Calculated properties

gaseous MoCl4(PMe3)⁻, quartet, anion of: tetrachloro(trimethylphosphine)molybdenum by ωB97X-D3(BJ) → net atomic charge of molybdenum in the Hirshfeld scheme 0.38 e, min. signed Hirshfeld charge on one Cl atom -0.39 e, maximum Hirshfeld partial charge among the Cl atoms -0.38 e, Hirshfeld charge on the trimethylphosphine ligand 0.17 e, Hirshfeld spin density on Mo 2.42, Hirshfeld spin population per Cl atom 0.12
HfO2 on GaAs(001) with Ga termination, Hf atom (bonded to 6 O at 1.97 to 2.55 Å; 1.9 Å into the amorphous HfO2 from the interface) in a stack by HSE06 ΔSCF (remark: atoms' shifts narrowly missed their lab check; one small model of the interface; the frozen core made Hf's shifts 21% too large in test molecules) → ΔE_B(Hf 4f) referenced to the average line position inside the a-HfO2 layer 0.14 eV
non-crystalline InGaZnO4, In atom (neighbours O at 2.13, 2.16, 2.17, 2.17, 2.18 and 2.20 Å; nearest metal In at 3.09 Å; 4.69 Å from the defect) at an O vacancy (charge +1; the missing O was bonded to 3 In and 1 Ga; nearest metals In at 2.0 Å, In at 2.1 Å, In at 2.4 Å, Ga at 2.4 Å and Ga at 2.9 Å) by HSE06 on r2SCAN geometries (remark: a learned potential made the glass; this form is never the stable one in HSE06) → l = 0 component of the spin population in the atom's PAW augmentation sphere 0.003 electrons, l = 1 projected spin population in the atom's PAW augmentation sphere 0.002 electrons, d component of the site-projected spin magnetisation (PAW sphere) 0.001 electrons
the Σ17 (410)[001] symmetric tilt grain boundary in rutile TiO2 by PBEsol (remark: not checked against measurements; may depend on the cell's size) → grain boundary energy per unit area 1.057 J/m2
Sc-substituted wurtzite GaN (41.7% cation-site substitution), (0001) growth plane, 0% biaxial strain, disorder represented by a single quasi-random Ga28Sc20N48 supercell by LDA (remark: not checked against measurements) → lattice parameter a 3.303 Å, c lattice parameter 5.124 Å
F-doped amorphous In-Zn-O (one F_O, In:Zn = 1:1), oxygen site, original nearest neighbors: Zn 1.96 Å, In 2.02 Å, In 2.14 Å by HISS (remark: a learned potential made the glass; not checked against measurements; one site in one model) → O-vacancy filling reaction energy vs. ½F2 (q_empty = 0, q_filled = +1, E_F at CBM, favorable below zero) -4.68 eV, O-vacancy filling reaction energy vs. ½F2 (q_empty = +2, q_filled = +1, E_F at CBM, favorable below zero) -4.89 eV
bare C54-TiSi2(001) slab, tetrakis(dimethylamido)hafnium adsorbed on a full inhibitor layer of aniline (bound by aniline → C6H6N* + H*; 4.5 per nm²), 1.57 nm² periodic slab, gas held at 10 Pa by transition-state theory on optB88-vdW//r2SCAN+rVV10 (remark: not checked against measurements; the slab has a lower form; with estimated vibrations) → lg θ_eq for molecular adsorption at 250 °C, with no reactions considered -8.1
reaction CH3C(O)2CHC(CH)O* + O* → CH3C(O)2CC(CH)O* + OH* on the Ru(10-15) surface by RPBE//rev-vdW-DF2 (remark: not checked against measurements) → Δ_rE for separately adsorbed species 0.20 eV
amorphous multicomponent oxide with In, Ga and Zn cations in a mole ratio of 10:1:1, O atom (bonded to 4 In; 3.87 Å from the defect) at an O vacancy holding two H (charge +2; as one H on metal and a hydroxyl; the missing O was bonded to 3 In and 1 Zn; nearest metals In at 1.9 Å, In at 2.3 Å, Zn at 2.6 Å, In at 2.8 Å and In at 3.4 Å) by r2SCAN (remark: not checked against measurements; a learned potential made the glass; without the cell's charged background, about 0.2 eV higher per unit of positive charge; with the core hole its sign may differ) → O 1s XPS binding energy shift (initial-state approximation) referenced to the mean of all O sites in the defect-free film 0.28 eV, change in the atom's initial-state O 1s binding energy on introducing the defect 0.23 eV
disilicon dinitride oxide (Cmc2_1), titanium-for-silicon substitution (TiSi), charge -2, spin 1, about C1 symmetry, nucleus: Si with 1 O at 1.64 Å and 3 N at 1.64 to 1.75 Å, 3.31 Å from the atom with the most spin by r2SCAN on HSE06 geometries (remark: this charge is never the stable one; the ground state is unsure; the isotropic part lacks core polarization) → ²⁹Si a_iso -31.7 MHz, ²⁹Si dipolar hyperfine coupling T (A∥ = a_iso + 2T) -0.79 MHz
reaction Al(CH3)3Br* → Al(CH3)2Br* + CH3* on Al-terminated γ-TiAl(110) by harmonic transition-state theory on rev-vdW-DF2 (remark: this method missed its lab check on barriers) → lg(k_fwd/s⁻¹) at 200 °C 5.3, lg(k_fwd/s⁻¹) at 300 °C 6.5, lg(k_fwd/s⁻¹) at 400 °C 7.2, common logarithm of the rate constant of the back reaction in s⁻¹ per site, at 300 °C and unit coverages 2.3
amorphous Si3N4 with 4.3 NH2 and 4.3 NH per nm², reaction Ru(tmm)(CO)3 → Ru(tmm)(CO)2* + CO (Ru(tmm)(CO)3 = tricarbonyl(trimethylenemethane)ruthenium) at a full inhibitor layer of 2,2,6,6-tetramethyl-3,5-heptanedione (enol) (bound by Hthd + NH2* → C11H19O2* + NH3; 1.7 per nm²), less one molecule per cell,, 1.16 nm² cell by r2SCAN+rVV10 (remark: one patch of a glass that a learned potential made; the reference layer relaxed to a lower form; the slab has a lower form) → partial charge of the reacting N atom at the transition state from Bader analysis -1.55 e, partial charge of the reacting Ru atom at the transition state from Bader analysis 0.85 e, partial charge of the reacting C atom at the transition state from Bader analysis 1.17 e
gallium arsenide (F-43m), Zr substituting for Ga at the (110) antiphase boundary, laterally displaced from the ideal structure, net charge +1 e (e > 0) by r2SCAN (VASP) (remark: not checked against measurements) → segregation energy at the site closest to the fault plane (negative = bound) 0.564 eV, E_seg at the most stable site near the fault, negative for binding -0.074 eV
SiGe (space group F-43m) doped with 7.3×10²⁰ cm⁻³ Sb occupying 3.12% of the Ge sublattice, ordered alloy, neutral dopants in a periodic supercell, undoped r2SCAN lattice parameters, without SOC by r2SCAN (remark: not checked against measurements) → rms electron–impurity matrix element times supercell volume at momentum transfer 0.57 Å⁻¹, 0.04 eV from the band edge 4 eV Å³
H2S on clean amorphous Al2O3, associative (non-dissociative) adsorption at 0.90 nm⁻² by rev-vdW-DF2//r2SCAN+rVV10 (remark: not checked against measurements; one small patch, and a learned potential made the glass; at best metastable, as a reacted form is lower in r2SCAN+rVV10) → adsorption energy, negative when adsorption is favourable -0.81 eV
the gas-phase reaction HfI4 + cyclo[NHSiH2NHSiH2] → Hf(cyclo[NSiH2NHSiH2])I3 + HI, second reactant: a molecular model of a silazane ring of two Si; surface modeled: silicon nitride by PW6B95-D3(BJ)//ωB97X-D3(BJ) (remark: not checked against measurements; a structure keeps a stray imaginary mode) → molar reaction enthalpy Δ_rH at T = 298 K 27.3 kJ/mol
amorphous In-Zn oxide (In:Zn = 1:3), O atom (bonded to 1 In and 3 Zn; 3.26 Å from the defect) at an O vacancy holding one H (charge -1; as H on metal; the missing O was bonded to 1 In and 3 Zn; nearest metals Zn at 1.5 Å, Zn at 1.8 Å, In at 2.0 Å, Zn at 2.5 Å and Zn at 3.1 Å) by HSE06 on r2SCAN geometries (remark: such values missed their lab check; a learned potential made the glass; it may ionize in a larger cell; metals trap two of the electrons, and in HSE06 such forms are almost never as stable as charge +1; the sign means little, as η is near 1) → ¹⁷O NMR quadrupolar coupling parameter C_Q 3.25 MHz
Ag at the Σ13 (431) symmetric tilt grain boundary about [-111] in fcc Cu, one solute per 0.98 nm² of GB, occupying the Cu site that is most compressed by r2SCAN (remark: this method missed its lab check) → solute segregation energy, referenced to a substitutional site in bulk Cu (negative values favour segregation) 0.04 eV
tetragonal (P42/nmc) Hf0.5Zr0.5O2 with Ba on 6.25% of the cation sites and compensating vacancies on 3.12% of the O sites, clamped to the polar phase's (001) plane at -2% biaxial strain, in its own lowest orientation, one quasi-random Hf15Zr15Ba2O62 cell by r2SCAN+rVV10 (remark: not checked against measurements; the tetragonal cell is distorted, and is tetragonal only on average) → min(a_pc, b_pc, c_pc) 4.934 Å, intermediate pseudocubic lattice constant 5.191 Å, length of the longest pseudocubic cell edge 5.251 Å
adsorbed SiH2F2 on the Ni-terminated (100) surface of δ-Ni2Si (axis convention b < a < c) by detailed balance with unit sticking on optB88-vdW//rev-vdW-DF2 (remark: the same calculation in rev-vdW-DF2 missed its lab check on binding energies) → log₁₀ of the desorption rate coefficient in s⁻¹ at 200 °C -0.4, log₁₀ of the desorption rate coefficient in s⁻¹ at 300 °C 2.6, log₁₀ of the desorption rate coefficient in s⁻¹ at 400 °C 4.6
gaseous FeF2(CO)3, name: tricarbonyldifluoroiron by binary-encounter-Bethe (BEB) theory on Hartree-Fock orbitals with an ωB97M-V threshold (remark: not checked against measurements; Hartree-Fock's electronic state may differ from DFT's) → k_ion (Maxwellian electrons, k_BT = 2 eV) 5.5e-17 m³/s, k_ion (Maxwellian electrons, k_BT = 3 eV) 6.4e-16 m³/s, k_ion (Maxwellian electrons, k_BT = 5 eV) 6.4e-15 m³/s, k_ion (Maxwellian electrons, k_BT = 10 eV) 5e-14 m³/s
substrate-free HfO2 film 6 cation layers thick, cut parallel to the (001) plane of the tetragonal P42/nmc crystal, Miller indices referred to a 3.6 × 3.6 × 5.2 Å cell, under -1.5% biaxial strain, clean surfaces by r2SCAN+rVV10 (remark: not checked against measurements; the k-mesh can miss a band edge) → mean IE of the two faces 7.88 eV, electron affinity E_vac − E_C (avg. of both sides) 3.54 eV, calculated VBM–CBM gap (counting any surface states) 4.3 eV
amorphous Ga-Zn-O with Ga:Zn = 1:5, Ga atom (neighbours O at 1.82, 1.85, 1.90 and 1.92 Å; nearest metal Zn at 2.82 Å; 4.59 Å from the defect) at an O vacancy holding one H (charge 0; as H on metal; the missing O was bonded to 4 Zn; nearest metals Zn at 1.9 Å, Zn at 1.9 Å, Zn at 1.9 Å, Zn at 2.7 Å and Zn at 2.9 Å) by HSE06 on r2SCAN geometries (remark: not checked against measurements; a learned potential made the glass; it may ionize in a larger cell; this method's Ga and In couplings were 30 to 70% too small in two measured radicals; the isotropic part lacks core polarization; this form is never the stable one in HSE06) → isotropic average Tr(A)/3 of the ⁶⁹Ga hyperfine tensor 46.7 MHz, ⁶⁹Ga principal HFCC (smallest in magnitude) 45.1 MHz, ⁶⁹Ga HFC tensor principal value of intermediate magnitude 45.3 MHz, largest-magnitude ⁶⁹Ga A-tensor principal component 49.7 MHz
free pair of neutral chlorine and cadmium atoms, lowest state found, E(AB) − E(A) − E(B) by scalar-relativistic ωB97M-V (remark: not checked against measurements) → pair interaction energy at an interatomic distance of 0.7 Å 521.4 eV, pair interaction energy at an interatomic distance of 0.8 Å 310.1 eV, pair interaction energy at an interatomic distance of 0.9 Å 189.6 eV, pair interaction energy at an interatomic distance of 1 Å 120.1 eV, pair interaction energy at an interatomic distance of 1.1 Å 78.34 eV, pair interaction energy at an interatomic distance of 1.2 Å 51.80 eV